Computed values

Task: estimate the rev-vdW-DF2 on r2SCAN+rVV10 geometries result for the reaction Si-Si + CH3OH → Si-OCH3 + H-Si of one molecule with one Si-Si bond in hydrogenated amorphous silicon, with 10% H (modelled as H12Si108) (at one 2.29 Å bond picked as typical, with the attacked Si bonded to 2 H and 2 Si, and the leaving Si to 4 Si at angles of 101°, 103° and 132° to the bond) (remark: barely checked against measurements; a learned potential made the glass; other bonds change too; some cells of the glass have a lower form; probably about 0.2 eV too low, to judge by coupled cluster on molecules; the highest of 2 saddles; the attacked bond doesn't fully break; a higher saddle may lie on the way).
Answer: ΔE‡ (relative to the separated gas molecule and glass) 2.44 eV

Task: estimate the rev-vdW-DF2 on r2SCAN+rVV10 geometries result for the reaction Si-C + HBr → Si-Br + H-C of one molecule with one Si-C bond in CH2-bridged OSG (SiCOH) with CH2 at 25% of the bridging sites (modeled as Si32C16O48H32) (mean from a sample of 3 typical bonds) (remark: barely checked against measurements; the glass is a bond-switching model; probably about 0.2 eV too low, to judge by coupled cluster on molecules).
Answer: ΔE‡ (relative to the separated gas molecule and glass) 1.51 eV and barrier height from the molecule's lowest-energy configuration adjacent to the bond 1.77 eV

Task: estimate the r2SCAN on r2SCAN+rVV10 geometries result for the reaction Al-O + H2 → Al-H + H-O of one molecule with one Al-O bond in Al2SiO5 in the amorphous state (one 1.7 Å bond screened for low saddle-point and product energies, nearest neighbours 4 O for the attacked Al and 2 Al for the leaving O, whose bond angle is 126°) (remark: barely checked against measurements; a learned potential made the glass; other bonds change too; probably about 0.2 eV too low, to judge by coupled cluster on molecules; the search is unsure in glasses with a metal; the attacked bond doesn't fully break).
Answer: ΔE‡ (relative to the separated gas molecule and glass) 0.87 eV and barrier height from the molecule's lowest-energy configuration adjacent to the bond 0.80 eV

Q: What does rev-vdW-DF2 on r2SCAN+rVV10 geometries give for the reaction Ge-Se + H2 → Ge-H + H-Se of one molecule with one Ge-Se bond in amorphous GeSe (at one 2.53 Å bond picked for a low transition state, with the attacked Ge bonded to 2 Se and 1 Ge, and the leaving Se to 2 Ge at an angle of 99° to the bond) (remark: barely checked against measurements; a learned potential made the glass; probably about 0.2 eV too low, to judge by coupled cluster on molecules; the highest of 2 saddles; a higher saddle may lie on the way)?
A: The ΔE‡ (relative to the separated gas molecule and glass) is 0.91 eV and the barrier height from the molecule's lowest-energy configuration adjacent to the bond is 0.87 eV.

Task: estimate the PBE0-D3(BJ) on r2SCAN+rVV10 geometries result for the reaction C-C + HBr → C-Br + H-C of one molecule with one C-C bond in hydrogenated amorphous carbon with 36 atomic percent hydrogen (simulated as C96H54) (at one 1.58 Å bond picked for a low transition state, with the attacked C bonded to 1 H and 2 C, and the leaving C to 4 C at angles of 91°, 113° and 133° to the bond) (remark: barely checked against measurements; the glass is a bond-switching model; probably about 0.2 eV too low, to judge by coupled cluster on molecules; the highest of 2 saddles).
Answer: ΔE‡ (relative to the separated gas molecule and glass) 0.35 eV and barrier height from the molecule's lowest-energy configuration adjacent to the bond 0.87 eV

Task: estimate the r2SCAN+rVV10 result for the reaction Na-O + H2 → Na-H + H-O of one molecule with one Na-O bond in amorphous Na2Si2O5 (lowest found in a search over such bonds) (remark: barely checked against measurements; a learned potential made the glass; probably about 0.2 eV too low, to judge by coupled cluster on molecules; the search is unsure in glasses with a metal; the attacked bond doesn't fully break).
Answer: ΔE‡ (relative to the separated gas molecule and glass) 0.90 eV

Q: What does r2SCAN+rVV10 give for the reaction N-SiH(NMe2)2* + NH2 → N-SiH(NH2)(NMe2)* + NMe2 (ligand's substitution by a radical; following N-H* + SiH(NMe2)3 → N-SiH(NMe2)2* + HNMe2; the grafted Si is bonded to one NH of the surface) on β-Si3N4(0001) with 6.0 NH2 and 6.0 NH per nm² (1.50 nm² cell) (remark: not checked against measurements; a barrierless path may exist)?
A: The ΔE‡ measured from the infinitely separated reactants is -0.13 eV and the reverse activation energy from the adsorbed products is 0.88 eV.

Q: What does r2SCAN on r2SCAN+rVV10 geometries give for the reaction Zr-O + HBr → Zr-Br + H-O of one molecule with one Zr-O bond in ZrO2 in the amorphous state (lowest-lying among such bonds considered) (remark: barely checked against measurements; a learned potential made the glass; probably about 0.2 eV too low, to judge by coupled cluster on molecules; the search is unsure in glasses with a metal; the molecule may have easier ways to react)?
A: The ΔE‡ (relative to the separated gas molecule and glass) is 1.71 eV.

Q: What does PBE0-D3(BJ) on r2SCAN+rVV10 geometries give for the reaction S-S + CH3OH → S-OCH3 + H-S of one molecule with one S-S bond in amorphous GeS2 (at one 2.06 Å bond picked for a low transition state, with the attacked S bonded to 1 S and 1 Ge, and the leaving S to 1 S and 1 Ge at an angle of 100° to the bond) (remark: barely checked against measurements; a learned potential made the glass; other bonds change too; probably about 0.2 eV too low, to judge by coupled cluster on molecules; the highest of 2 saddles; a higher saddle may lie on the way)?
A: The ΔE‡ (relative to the separated gas molecule and glass) is 2.32 eV and the barrier height from the molecule's lowest-energy configuration adjacent to the bond is 2.92 eV.